tetragonal Ni3CuAl2 [P4/mmm], (110) surface, 4.1 Å film by MS-B86bl (remark: doubtful: it includes the strain energy of another functional's geometry) → surface energy σ 1.77 J/m²
Ti3WAl2C2 [P3m1], (11-20) surface, 4.5 Å film by r2SCAN meta-GGA → surface energy σ 2.66 J/m²
hexagonal BaPt2In [P6_3/mmc], (10-10) surface, 8.0 Å film by DFT (PBEsol) → surface energy σ 1.27 J/m²
SrCaZn2Sn2 [P3m1], (11-20) surface, 9.3 Å film by DFT (PBEsol) → surface energy σ 0.90 J/m²
cubic BaSrPdAg [F-43m], (110) surface, 13.5 Å film by MS1 (remark: doubtful: it includes the strain energy of another functional's geometry) → surface energy σ 0.43 J/m²
rhombohedral Ta7V6 [R-3m], (10-11) surface, 4.3 Å film by DFT (PBEsol) → surface energy σ 2.96 J/m²
orthorhombic Ti5Ge [Cmmm], (100) surface, 3.9 Å film by PET-MAD-S 1.6 (machine-learned potential) → surface energy σ 1.84 J/m²
tetragonal HfMo2Ga2 [P4/mbm], (101) surface, 10.6 Å film by optB88-vdW (remark: doubtful: it includes the strain energy of another functional's geometry) → surface energy σ 2.30 J/m²
rhombohedral ordered Cd0.6Zn0.4S0.4Se0.6 [R3m], (11-20) surface, 8.2 Å film by r2SCAN meta-GGA → surface energy σ 0.34 J/m²
tetragonal HfPd2Au [P4/mmm], (110) surface, 9.7 Å film by TM (remark: doubtful: it includes the strain energy of another functional's geometry) → surface energy σ 1.68 J/m²
hexagonal tungsten tetraboride (WB4) [P6_3/mmc], (10-10) surface, 5.1 Å film by r2SCAN meta-GGA → surface energy σ 2.79 J/m²
monoclinic Pt2Pd4In [C2/m], (001) surface, 12.5 Å film by DFT (PBEsol) → surface energy σ 2.35 J/m²
tetragonal ordered Sr1.5Ca0.5Zn [P4mm], (110) surface, 10.9 Å film by HSE06 hybrid DFT (remark: doubtful: it includes the strain energy of another functional's geometry) → surface energy σ 0.46 J/m²
monoclinic FeBi2HfO6 [P2_1/c], (010) surface, 9.0 Å film by PET-OMat-S (machine-learned potential) → surface energy σ 0.72 J/m²
monoclinic La3Au2Si4 [C2/m], (110) surface, 7.9 Å film by WC (remark: doubtful: it includes the strain energy of another functional's geometry) → surface energy σ 1.20 J/m²
SiC [Amm2], (010) surface, 15.7 Å film by MACE-MPA-0 (machine-learned potential) → surface energy σ 1.89 J/m²; vs experiment: SiC (hexagonal, P63mc): mean surface energy 3 J/m²